Calculated properties

Formula & Symmetry & System & Functional & Remark & Result \\
\hline
RhNiP (rhodium nickel phosphide) & P-62m & (10-10) surface, film thickness 20.4 Å & r²SCAN & - & mean nearest-neighbour distance 2.257 Å; extent of the slab's atomic coordinates along the surface normal 19.05 Å; shortest interatomic distance 2.193 Å \\
V$_2$Te$_3$ (vanadium telluride) & C2/m & nanosheet, 2 monolayers & BEEF-vdW & - & density of states N(E) averaged over approximately E$_F$ ± 0.2 eV 0.616 states/eV per atom \\
PbCuK$_2$N$_6$O$_{12}$ & Fmmm & neutral vacant K site (VK), 44-atom supercell, referenced to the pure elements & GGA-PBEsol & - & formation enthalpy 3.07 eV \\
Ru-Ir-Co compound RuIr$_2$Co$_2$ & R-3m & (10-11) surface, film thickness 9.1 Å & r²SCAN & - & total magnetic moment per atom 1.05 μB per atom \\
Mg2Cd3STe4 & R3m & - & GGA-PBEsol & - & average electron effective mass 0.11 m0 \\
InGa$_2$P$_3$ (indium gallium phosphide) & C2/m & (100) surface, film thickness 17.9 Å & r²SCAN+D3(BJ) & doubtful: it includes the strain energy of another functional's geometry & surface energy γ 1.00 J/m^2 \\
Co-Pt-Ni compound Co$_3$Pt$_3$Ni$_2$ & Immm & (100) surface, film thickness 3.6 Å & PBEsol+DMFT & - & maximum dynamically screened moment of a d shell in the paramagnetic state 1.876 μB; maximum instantaneous local moment of a d shell 1.975 μB \\
Ga$_2$InP$_2$Sb & Cm & (010) surface, film thickness 6.2 Å & sX-LDA & - & CBM depth below vacuum 4.84 eV \\
MnP-type WP & Pnma & (010) surface, 9.7 Å film & r²SCAN+SOC & - & work function φ 4.54 eV \\
TiPd2In & P63/mmc & - & LDA & doubtful: it includes the strain energy of another functional's geometry & formation energy -0.54 eV atom⁻¹ \\
BiSbSSe2 & Pm & - & r²SCAN+D3(BJ) & - & reciprocal of the direction-averaged inverse hole effective mass 0.595 m0; G$_{Hill}$ 20.84 GPa; E$_{VRH}$ 51.99 GPa; alloy formation enthalpy from the R3m parent compounds Sb$_2$SSe$_2$ and Bi$_2$SSe$_2$ 0.400 meV per atom; Poisson's ratio (Voigt–Reuss–Hill average) 0.247 \\
La$_3$Mn$_2$N$_5$ (lanthanum manganese nitride) & Immm & (010) surface, film thickness 7.5 Å & GGA-PBEsol & not the ground state & total magnetic moment per atom 0.46 μB per atom \\
TlCaSbCl$_6$ & P312 & - & HSE06 & - & computed band gap 3.98 eV \\
Mo-Pt-Pd compound Mo$_2$PtPd$_6$ & C2/m & (001) surface, film thickness 11.6 Å & r²SCAN & - & work function φ 4.88 eV \\
Al$_2$GaAs$_2$Sb & Imm2 & - & LDA & - & reciprocal of the direction-averaged inverse hole effective mass 0.151 m0 \\
SrRuNiSi2 & I-4m2 & - & GGA-PBEsol & - & bulk modulus K 98 GPa \\
Ba2N & R-3m & (10-11) surface, 16.8 Å film & LDA & doubtful: it includes the strain energy of another functional's geometry & surface energy γ 0.35 J/m^2 \\
Ge$_6$Si$_9$Sb & P1 & intermediate defect pair & TM & doubtful: it includes the strain energy of another functional's geometry & pairwise interaction energy ΔE$_{int}$ (positive = repulsive) 0.319 eV \\
Ag2SnSTe2 & Cmc21 & (100) surface, 19.9 Å film & TASK & - & IP 5.06 eV \\
Zr-Ni-Al compound ZrNiAl & P-62m & Ni-site Au (AuNi) (6-fold site), x_Au = 16.7% & r²SCAN & - & density of states N(E) averaged over approximately E$_F$ ± 0.4 eV 0.617 states/eV per atom \\
In7Te & Fm-3m & neutral N interstitial, 32-atom cell, Te-rich & r²SCAN & - & formation enthalpy 1.29 eV \\
In-Sn compound InSn$_3$ & P6$_3$/mmc & (0001) surface, film thickness 10.9 Å & optPBE-vdW & - & work function φ 4.22 eV \\
Sr-Cu-Bi compound SrCuBi & P6$_3$/mmc & (11-20) surface, film thickness 6.9 Å & LDA & - & computed band gap 0.00 eV \\
Al2TeSe4 & I4/m & neutral Te-on-Se antisite, 28-atom cell & r²SCAN & - & average displacement of first-nearest-neighbor atoms away from the defect site 0.102 Å; maximum host-atom displacement 0.110 Å \\